Bi2Pb2O7 (space group Fd-3m)
functional: MACE-MPA-0 (machine-learned potential)
remark: without LO-TO splitting
highest Γ-point phonon frequency: 598 cm-1

TiTaNi5Pt (space group Pmm2)
functional: PBEsol
remark: without LO-TO splitting
highest Γ-point phonon frequency: 266 cm-1

TaMo8 (space group I4/mmm)
functional: EAM (force field)
remark: without LO-TO splitting
highest Γ-point phonon frequency: 252 cm-1

V5WFe4 (space group P4/mmm)
functional: PET-OMat-S (machine-learned potential)
remark: without LO-TO splitting
highest Γ-point phonon frequency: 325 cm-1

PtPd5As (space group P4/mmm)
functional: PBEsol
remark: without LO-TO splitting
highest Γ-point phonon frequency: 253 cm-1

Ba2Li6In (space group P-3m1)
functional: PBEsol
remark: without LO-TO splitting
highest Γ-point phonon frequency: 307 cm-1

Sc3In3Sb2S4 (space group P-1)
functional: PET-OMat-S (machine-learned potential)
remark: without LO-TO splitting
highest Γ-point phonon frequency: 293 cm-1

Sc2GaSb (space group Cmcm)
functional: PBEsol
remark: without LO-TO splitting
highest Γ-point phonon frequency: 249 cm-1

CoAgSn6 (space group R-3)
functional: PBEsol
remark: without LO-TO splitting
highest Γ-point phonon frequency: 255 cm-1

Zr2IrPd3Si4 (space group P-4m2)
functional: PET-OMat-S (machine-learned potential)
remark: without LO-TO splitting
highest Γ-point phonon frequency: 442 cm-1

KrF3 (space group P2_1/c), at 0.5 GPa
functional: r²SCAN+D3(BJ)
remark: without LO-TO splitting
highest Γ-point phonon frequency: 584 cm-1

Nb2V3Mo (space group R-3m)
functional: PBEsol
remark: without LO-TO splitting
highest Γ-point phonon frequency: 394 cm-1